First-principles data

BaSrSi (barium strontium silicide) (space group Pnma) by r2SCAN meta-GGA → bulk modulus K 29 GPa
ordered VW$_{0.5}$Mo$_{0.5}$Te$_{4}$ (space group Pmm2), point defect Se$_\text{Te}$ (next to 2 Mo and 1 V), 1 in 16 by HSEsol (remark: doubtful: the k-mesh, or the interpolation on it, may be too coarse) → net μ$_{spin}$ per cell 3.744 μB, largest atomic spin magnetic moment 1.715 μB
CoAsP (space group P2$_{1}$/c) by WC (remark: doubtful) → electron effective mass 1.13 m_0
Co$_{2}$Si$_{3}$ (cobalt silicide) (space group P$\bar{3}$m1), (0001) surface, 13.9 Å film by DFT-LDA → E$_{vac}$ − E$_{F}$ 4.8 eV
Ti$_{6}$IrPd intermetallic (space group Pm$\bar{3}$), point defect Ag$_\text{Ir}$, 1 in 4 by r²SCAN+rVV10 → energy of substitution 2.2 eV
Ir$_{3}$NiSi$_{2}$ (iridium nickel silicide) (space group P$\bar{4}$m2), point defect V$_\text{Ir}^{×}$ (site 3 of 3), 24-atom cell, from the pure elements by AM05 (remark: doubtful: it includes the strain energy of another functional's geometry) → formation enthalpy 2.0 eV
ordered MgMnTe$_{1.5}$Se$_{0.5}$ (space group Fmm2) by PBEsol+DMFT (remark: not the ground state) → largest screened d-shell local moment in the paramagnetic phase 4.802 μB, highest instantaneous on-site magnetic moment of the d electrons 4.822 μB
La$_{2}$Au$_{4}$GaSi$_{3}$ (lanthanum gold gallium silicide) (space group P$\bar{4}$m2), point defect Pb$_\text{Si}$ (4-fold site), 1 in 12 by MS-PBEl → DOS within ~0.4 eV of E$_{F}$ 0.351 states/eV per atom
Li$_{4}$Sr$_{2}$AsPH$_{2}$ (space group Amm2) by GGA-PBEsol → mean interatomic distance between phosphorus and its 6 nearest neighbouring atoms 2.520 Å
CaYAgS$_{3}$ (calcium yttrium silver sulfide) (space group P2$_{1}$/m) by HSE06 hybrid DFT → cell parameter a 7.374 Å, unit-cell parameter b 3.940 Å, c-axis length 9.551 Å, density ρ 4.132 g/cm^3, nearest-neighbor distance averaged over all atoms 2.647 Å, interaxial angle β in the conventional cell 105.3 deg
CoAg$_{3}$Cu$_{2}$ intermetallic (space group P3m1) by HSE06 hybrid DFT → calculated band gap 0.0 eV
HfCoAl intermetallic (space group P31m), point defect V$_\text{Co}^{×}$ (6-fold site), 27-atom cell by GGA-PBEsol → DOS within ~0.4 eV of E$_{F}$ 0.676 states/eV per atom